[MACE-MPA-0 (machine-learned potential)] orthorhombic Nb6AlSi2C3 in Cmcm: polycrystalline shear modulus in the Voigt-Reuss-Hill approximation = 82.10 GPa, aggregate Young's modulus Y (VRH) = 212.3 GPa, maximum zone-centre phonon frequency ω_max of the modelled cell = 540.7 cm^-1, Nb2AlC–Nb2SiC mixing energy (P63/mmc endmembers as reference) = 19.95 meV/atom, polycrystalline Poisson's ratio ν (Hill average) = 0.293, longitudinal sound speed in the polycrystalline material = 6.521 km s⁻¹